Simulation summary

Compound	Space group	Theory	σ_BEEF-vdW(ΔE_ads(O)) [eV]
CoNi2 (001) surface	Cmcm	the study of adsorption in BEEF-vdW (on RPBE's structures)	0.20